DFT results

compound & method & result \\
\hline
cubic CdS (110)/Cs₂PtCl₆ (110) interface & r²SCAN+rVV10 with HSE06 band edges & valence band offset E_v(CdS) − E_v(Cs₂PtCl₆) 1.11 eV; conduction band offset E_c(CdS) − E_c(Cs₂PtCl₆) 0.0657 eV \\
BaCO₃ (100)/InSe (0001) (P6₃/mmc) stack & r²SCAN+rVV10 & work of separation 0.237 J/m^2; shortest film–substrate distance 3.04 Å; dipole-induced potential shift at the interface 0.0319 eV \\